We ran MACE-MPA-0 (machine-learned potential) on Mo1 Pd9 Ta2 (space group P4/mmm) (+3.6% biaxial strain in the (001) plane) and found that its volume per atom is 16.1 A^3/atom.

When Cu1 K2 (space group P6/mmm) is calculated with LAK, the volume per atom is 37.5 A^3/atom.